| formula | space group | system | measured | method | remark | result |
|---|---|---|---|---|---|---|
| quartz (silica) | P3221 | Re on the Si site, total magnetization (μB): 4 for q = -1, 3 for q = -2, metastable minimum for q = -1 | - | HSE06 | - | ΔQ (-1/-2) 11.07 amu^½ Å; maximum displacement of any atom between the q = -1 and q = -2 geometries 1.47 Å |
| diamond-cubic germanium | Fd-3m | substitutional S, BTE-RTA at 300 K, neutral defect density of 1e20 cm^-3 | - | r2SCAN + T-matrix and Boltzmann transport | this method missed its lab check; rough, as its electronic state depends on the k-points; sensitive to a small gap between the defect's levels | frequency below which phonons contribute 50% of κL 1.1 THz; phonon mean-free-path threshold below which 50% of heat conduction occurs 360 nm |
| zinc-blende GaAs | F-43m | Si on As's site next to Si on Ga's site, charge 0, C3v symmetry, local vibrational mode: the 4th highest of 4 | - | r²SCAN | may lie within the host's longitudinal optical band | harmonic vibrational frequency 296 1/cm; harmonic LVM frequency (²⁸Si → ³⁰Si at both defect Si atoms) 293 1/cm |
| CsCl-type LiTl | - | - | a = 3.43 Å (cP2) | r²SCAN | - | a 3.448 Å |
| gas-phase dissociative ionization e⁻ + RuCpCl(CO) → RuCpCl⁺ + CO + 2 e⁻ | - | - | - | ωB97M-V//ωB97X-D3(BJ) | not checked against measurements | thermochemical threshold Eth(0 K) 9.13 eV |
| one H2S molecule on a substrate-free single-layer h-BN nanosheet with a triangular N-centered tetravacancy lined by 6 O atoms in place of the original rim atoms | - | at the physisorption minimum | - | r2SCAN+rVV10 | - | largest atomic shift in the 2D host lattice 0.13 Å; total m_spin 0.00 μ_B |
| amorphous HfO2 film surface with an areal OH density of 6.7/nm² | - | reaction O-H* + Hf(OtBu)4 → O-Hf(OtBu)3* + tBuOH (Hf(OtBu)4 = tetrakis(tert-butoxo)hafnium) at a full inhibitor layer of butylphosphonic acid (bound by BuPO3H2 + OH* → PC4H10O3* + H2O; 3.3 per nm²), less one molecule per cell,, supercell area of 1.19 nm² | - | optB88-vdW//r2SCAN+rVV10 | not checked against measurements; a surface atom is drawn up, over an unknown barrier; one patch of a glass that a learned potential made; the separated products may be too high | reaction energy from the separated reactants to the separated products -0.08 eV |
| the sublimation Ga2(C2H7N2)2(Me)4(s) → Ga2(C2H7N2)2(Me)4(g) (C2H7N2 has SMILES CN(C)[NH-]) | - | molecular crystal, space group P-1, 1 formula unit per primitive cell | - | PBE0-D4//rev-vdW-DF2 | the same calculation in rev-vdW-DF2 missed its lab check on differences between like compounds | vibrationless sublimation energy Δ_subE at 0 K 95.2 kJ/mol; molar sublimation enthalpy Δ_subH_m(298 K) 89.7 kJ/mol; D4 term of the sublimation energy excluding zero-point and thermal effects 99.2 kJ/mol |
| SiCl3F adsorbate on CoSi2(111), Si-terminated | - | - | - | rev-vdW-DF2 | - | adsorption zero-point energy difference, adsorbed minus free state 0.02 eV; Bader charge on the adsorbate (net) -0.04 e; work function shift on adsorption at 1 adsorbate per 1.12 nm² 0.09 eV; highest harmonic vibrational frequency of the adsorbate 899 1/cm |
| amorphous Ga-Zn oxide (Ga:Zn = 2:1) | - | O atom (bonded to 1 Ga and 2 Zn; 3.32 Å from the defect) at an O vacancy (charge 0; the missing O was bonded to 2 Ga and 1 Zn; nearest metals Ga at 1.5 Å, Ga at 1.7 Å, Zn at 2.2 Å, Ga at 3.2 Å and Ga at 3.3 Å) | - | LAK on r2SCAN geometries | such values missed their lab check; a learned potential made the glass | ¹⁷O C_Q 4.68 MHz |
| Ca5Cu2Cd | I4/mcm | r2SCAN structure | - | HSE06 + Boltzmann transport with a constant relaxation time | the same calculation in r2SCAN missed its lab check on Hall coefficients for a constant mean free path; a component's sign depends on the scattering that is assumed | ordinary RH (B ∥ a, B → 0, 295 K) -5.54 ×10⁻¹⁰ m³/C; initial slope dρ_H/dB of the ordinary Hall resistivity at 295 K for B ∥ c (negative if electron-like) -2.87 ×10⁻¹⁰ m³/C; ordinary ⟨RH⟩ (295 K, B → 0, orientation average) -4.65 ×10⁻¹⁰ m³/C |
| reaction 3 IrH(PF3)4(g) + 5 SiH4(g) → Ir3Si5(s) + 12 PF3(g) + 23/2 H2(g) | - | - | - | r2SCAN+rVV10//rev-vdW-DF2 | this method missed its lab check, putting depositions too far uphill | ΔEel for the reaction 2.97 eV; free energy change of the reaction at 200 °C, 1 bar of each gas -8.18 eV; free energy change of the reaction at 300 °C, 1 bar of each gas -10.26 eV; free energy change of the reaction at 400 °C, 1 bar of each gas -12.33 eV |